r2SCAN predicts that vanadium ruthenium silicide (VRu₂Si) (Fm3̄m, No. 225) (external pressure of 2.5 GPa) (remark: not the ground state) has a V/N of 12.7 Å³ per atom. HISS gives the Hf-Zr-Ga compound Hf₂ZrGa₃ (Cmmm, No. 65) ((001)-plane biaxial strain: +2.25%) a V/N of 18.7 Å³ per atom. r2SCAN+D3(BJ)-ATM predicts that LiBrF4 (I-4) has a V/N of 14.6 Å³ per atom. HSE06 predicts that barium bromide (Ba₂Br₅) (Ibam, No. 72) ((001)-plane biaxial strain: -2.25%) has a V/N of 32.1 Å³ per atom. MACE-MPA-0 (machine-learned potential) predicts that rubidium indium oxide (RbInO₂) (R3m, No. 160) has a V/N of 16.4 Å³ per atom. PBEsol gives PbSi₄C₅ (I4̄m2, No. 119) a V/N of 11.6 Å³ per atom. PBEsol predicts that Al₆P₅As (P4̄m2, No. 115) (-1.6% strain applied along the [001] axis) has a V/N of 20.8 Å³ per atom. vdW-DF-cx predicts that the Zr-Sc-In-Al compound ZrScInAl (I4/mmm, No. 139) has a V/N of 20.3 Å³ per atom.